{"compound": "Ca2Mg2Cu6Zn9", "space_group": "R-3m", "system": "(01-12) surface", "method": "r2SCAN meta-GGA", "work function [eV]": 3.65}
{"compound": "Sc2NiCu", "space_group": "Fm-3m", "system": "(331) surface, no spin", "method": "r2SCAN+rVV10", "work function [eV]": 3.47}